Calculated properties

| Formula | System | Method | Remark | E_a for desorption of the gaseous product (Arrhenius, 250 °C) [eV] | log10(k_des/s⁻¹) of the gaseous product at 250 °C |
|---|---|---|---|---|---|
| amorphous SiO2 with 4.1 OH/nm² | reaction O-H* + Hf(NMe2)4 → O-Hf(NMe2)3* + HNMe2 (Hf(NMe2)4 = tetrakis(dimethylamido)hafnium) at a full inhibitor layer of pivalic acid (bound by tBuCOOH + OH* → C5H9O2* + H2O; 2.8 per nm²), less one molecule per cell,, 10 Pa gas pressure, 1.45 nm² cell | transition-state theory on HSE06-D3(BJ)//r²SCAN+rVV10 | not checked against measurements; one patch of a glass that a learned potential made; the slab has a lower form; with estimated vibrations | 0.50 | 12.0 |